According to DFT-r2SCAN, AgInGeSe4 (space group Pnma, No. 62) has a net magnetization of 0.0 μB/atom.

At the DFT-r2SCAN level, LuPd2Sb (space group Fm-3m, No. 225) shows a net magnetization of 0.0 μB/atom.

According to r²SCAN+rVV10, Li2Ge3ON4 (space group Pca21, No. 29) has a net magnetization of 0.0 μB/atom.

At the DFT-r2SCAN level, Ba2NF (space group R-3m, No. 166) shows a net magnetization of 0.0 μB/atom.

According to DFT-r2SCAN, YRuSiH (space group P4/nmm, No. 129) has a net magnetization of 0.0 μB/atom.

According to DFT-PBE, CsPt2Bi2 (space group I4/mmm, No. 139) has a net magnetization of 0.0 μB/atom.

At the r²SCAN+rVV10 level, CrVO4-type indium vanadate shows a net magnetization of 0.0 μB/atom.

At the DFT-r2SCAN level, ZnAsP (space group Pna21) shows a net magnetization of 0.0 μB/atom.

At the r²SCAN+rVV10 level, LuSe3 (space group P4/nmm, No. 129) shows a net magnetization of 0.0 μB/atom.

According to DFT-r2SCAN, Mg3Pt3ZnGe3 (space group P3m1) has a net magnetization of 0.0 μB/atom.

According to DFT-r2SCAN, Li4Si2H (space group Cmmm, No. 65) has a net magnetization of 0.0 μB/atom.

According to DFT-r2SCAN, Li8PtO6 (space group R-3) has a net magnetization of 0.0 μB/atom.

According to r²SCAN+rVV10, Zn2SbI (space group I-42d, No. 122) has a net magnetization of 0.0 μB/atom.

According to DFT-PBEsol, CaAu2 (space group I4/mmm, No. 139) has a net magnetization of 0.0 μB/atom.

According to DFT-r2SCAN, KIn(OH)4 (space group C2, No. 5) has a net magnetization of 0.0 μB/atom.

According to DFT-r2SCAN, BaIrGe3 (space group I4mm) has a net magnetization of 0.0 μB/atom.